{"formula": "CaLaPdAg", "sg": "No. 216", "xc": "r²SCAN", "remark": "metallic, and in good metals electrons carry most of the heat", "electronic thermal conductivity by Wiedemann Franz at 300 K [W/(m K)]": 27, "bulk over shear modulus": 2.90, "longitudinal sound speed [km/s]": 3.62, "transverse sound speed [km/s]": 1.76, "mean sound speed [km/s]": 1.98, "Debye temperature [K]": 202, "minimum lattice thermal conductivity [W/(m K)]": 0.47}